BiIn5 [R32] by r2SCAN meta-GGA -> σ_abs/V for a small spherical nanoparticle in water at λ = 400–700 nm 5.0 μm²/μm³, σ_abs/V for a small spherical nanoparticle in water at λ = 700–1350 nm 1.3 μm²/μm³
NiSnSb [Pmn21] by r2SCAN meta-GGA -> σ_abs/V for a small spherical nanoparticle in water at λ = 400–700 nm 9.3 μm²/μm³, σ_abs/V for a small spherical nanoparticle in water at λ = 700–1350 nm 3.8 μm²/μm³
Sc2SbN [P4/nmm] by r2SCAN meta-GGA -> σ_abs/V for a small spherical nanoparticle in water at λ = 400–700 nm 12 μm²/μm³, σ_abs/V for a small spherical nanoparticle in water at λ = 700–1350 nm 5.3 μm²/μm³
Ga3Pd4MgY2 [P-4m2] by r2SCAN meta-GGA -> σ_abs/V for a small spherical nanoparticle in water at λ = 400–700 nm 28 μm²/μm³, σ_abs/V for a small spherical nanoparticle in water at λ = 700–1350 nm 4.5 μm²/μm³
Pt3RhY2Ge4 [P-4m2] by r2SCAN meta-GGA -> σ_abs/V for a small spherical nanoparticle in water at λ = 400–700 nm 19 μm²/μm³, σ_abs/V for a small spherical nanoparticle in water at λ = 700–1350 nm 6.2 μm²/μm³
Al3Ga3Ta2 [P-4m2] by r2SCAN meta-GGA -> σ_abs/V for a small spherical nanoparticle in water at λ = 400–700 nm 5.4 μm²/μm³, σ_abs/V for a small spherical nanoparticle in water at λ = 700–1350 nm 1.9 μm²/μm³
AlNi3Ti2 [P4/mmm] by r2SCAN meta-GGA -> σ_abs/V for a small spherical nanoparticle in water at λ = 400–700 nm 12 μm²/μm³, σ_abs/V for a small spherical nanoparticle in water at λ = 700–1350 nm 9.3 μm²/μm³
Al3Fe5 [Cmmm] by r2SCAN meta-GGA -> σ_abs/V for a small spherical nanoparticle in water at λ = 400–700 nm 18 μm²/μm³, σ_abs/V for a small spherical nanoparticle in water at λ = 700–1350 nm 7.9 μm²/μm³